First-principles data

CH3C(CH2)N(ads) → CH2C(CH2)N(ads) + H(ads) on NiSi(010) (Ni/Si termination, b < a < c) | rev-vdW-DF2 (remark: this method missed its lab check) | forward barrier E_a,fwd, referenced to the adsorbed reactant: 0.67 eV
reaction Ru(EtCp)(dmpd)* → Ru(EtCp)* + dmpd* on Ru(0001) precovered with 3.8 NH per nm², 1.59 nm² cell, dmpd: 2,4-dimethylpentadienyl | RPBE//rev-vdW-DF2 (remark: the barrier may be too high, as the path starts above the reactants' lowest state; the path may rise further; only an estimate, as no saddle converged; the reactant is unbound in this method, so this means little) | forward barrier E_a,fwd, referenced to the adsorbed reactant: 2.43 eV
reaction Ni(CH2CHCH2)(Cp)* → Ni(CH2CHCH2)* + (Cp)* on Al/Ni-terminated NiAl(110) precovered with 2.1 CH3CH(CH2)CH3 per nm², periodic surface cell of 0.94 square nanometres | RPBE//rev-vdW-DF2 (remark: DFT didn't follow the whole path; the reactant is unbound in this method, so this means little) | forward barrier E_a,fwd, referenced to the adsorbed reactant: 1.34 eV
reaction Ir(EtCp)(cod)* → Ir(cyclo[C(CHCH3)CHCHCHCH])(cod)* + H* on Ir(211) precovered with 7.7 O per nm², 1.82 nm² cell, cod: 1,5-cyclooctadiene | rev-vdW-DF2 (remark: this method missed its lab check on clean surfaces' barriers) | forward barrier E_a,fwd, referenced to the adsorbed reactant: 1.27 eV
the reaction Ti(CH3CH(CH3)O)4* → Ti(CH3CH(CH3)O)3(CH3C(CH3)O)* + H* on Si-terminated C54-TiSi2(111) precovered with 7.7 Cl per nm², 1.82 nm² cell | optB88-vdW//rev-vdW-DF2 (remark: the same calculation in rev-vdW-DF2 missed its lab check on clean surfaces' barriers; the surface itself rearranges; an adsorbed state may be short-lived; the layer rearranges into a higher form than its reference, and a lower one may exist; may include a further rebuilding of the surface) | forward barrier E_a,fwd, referenced to the adsorbed reactant: 1.38 eV
the reaction SiH3N(CH3)2* → SiH2N(CH3)2* + H* on Co/Si-terminated CoSi(100) precovered with 0.6 iPr-dad per nm², 1.56 nm² cell, iPr-dad: 1,4-diisopropyl-1,4-diazabutadiene | optB88-vdW//rev-vdW-DF2 (remark: the same calculation in rev-vdW-DF2 missed its lab check on clean surfaces' barriers; it may split as it lands; the top lies below the separated reactants or products) | forward barrier E_a,fwd, referenced to the adsorbed reactant: -0.06 eV
reaction Ru(C6H6)(chd)* → Ru(chd)* + C6H6* on Al/Ru-terminated RuAl(110), chd: 1,3-cyclohexadiene | rev-vdW-DF2 (remark: this method missed its lab check; the path may rise further; only an estimate, as no saddle converged) | forward barrier E_a,fwd, referenced to the adsorbed reactant: 1.38 eV | transition-state energy referenced to the vapor-phase reactant: 0.26 eV
elementary step CH3CH2I* → CH2CH2I* + H* on EtCp-covered Rh(111) (1.9 EtCp nm⁻²), periodic surface cell of 1.57 square nanometres | r2SCAN+rVV10//rev-vdW-DF2 (remark: the same calculation in rev-vdW-DF2 missed its lab check on clean surfaces' barriers; the barrier may be too high, as the path starts above the reactants' lowest state; only an estimate, as no saddle converged; the slab's lower magnetic state isn't used; a reactant or product has no intact minimum; further bonds break past the saddle) | forward barrier E_a,fwd, referenced to the adsorbed reactant: 0.91 eV
the reaction Hf(CH3)2Cp2* → Hf(CH3)Cp2* + CH3* on Hf/N-terminated HfN(100) | rev-vdW-DF2 (remark: this method missed its lab check; an adsorbed state has a lower form, perhaps behind a barrier) | forward barrier E_a,fwd, referenced to the adsorbed reactant: 0.74 eV
CH3OH* → CH3O* + H* on Mo(110) precovered with 10.7 O/nm², periodic surface cell of 1.12 square nanometres | rev-vdW-DF2 (remark: this method missed its lab check on clean surfaces' barriers; the layer has a lower arrangement that the search missed) | forward barrier E_a,fwd, referenced to the adsorbed reactant: 0.65 eV | coverage-induced shift of the transition-state energy from its clean-surface value, both relative to the gas phase: 0.21 eV
reaction Zr(C2H5)CpCl2* → ZrCpCl2* + C2H5* on Al-terminated D023-ZrAl3(110) | r2SCAN+rVV10//rev-vdW-DF2 (remark: the same calculation in rev-vdW-DF2 missed its lab check; a bond is so stretched that an adsorbate may be little more than its pieces) | forward barrier E_a,fwd, referenced to the adsorbed reactant: 0.04 eV
reaction Co(CH2CHCH2)(CO)3* → Co(CH2CHCH2)(CO)2* + CO* on Si-terminated CoSi2(111) whose surface already holds 2.7 N(CH3)2 per nm², periodic surface cell of 1.49 square nanometres | RPBE//rev-vdW-DF2 (remark: the path may rise further; only an estimate, as no saddle converged; the reactant is unbound in this method, so this means little) | forward barrier E_a,fwd, referenced to the adsorbed reactant: 1.00 eV
the reaction CH3CHCHC* → CH2CHCHC* + H* on Al/Cu-terminated θ-CuAl2(101) | optB88-vdW//rev-vdW-DF2 (remark: the same calculation in rev-vdW-DF2 missed its lab check) | forward barrier E_a,fwd, referenced to the adsorbed reactant: 1.31 eV
reaction Al(N(CH3)2)(EtCp)* → Al(EtCp)* + N(CH3)2* on Al-terminated Ni2Al3(10-11) | r2SCAN+rVV10//rev-vdW-DF2 (remark: the same calculation in rev-vdW-DF2 missed its lab check) | forward barrier E_a,fwd, referenced to the adsorbed reactant: 0.78 eV
reaction Ti(N(CH3)2)3(Cp)* → Ti(cyclo[CCHCHCHCH])(N(CH3)2)3* + H* on N/Ti-terminated TiN(100) | RPBE//rev-vdW-DF2 (remark: the reactant is unbound in this method, so this means little) | forward barrier E_a,fwd, referenced to the adsorbed reactant: 0.95 eV